monoclinic Ta2S5 (space group C2/c) was studied in SevenNet-l3i5+D3(BJ) (machine-learned potential), where its formation energy from the elements equals -0.89 eV per atom.
Within hybrid DFT (HSE06), Heusler Co2MnGa (space group Fm-3m) (+4.5% uniaxial strain along [111], other dimensions held) (remark: doubtful) is found to have a lowest optical phonon frequency at Γ (imaginary shown as negative) of 143.0 cm^-1.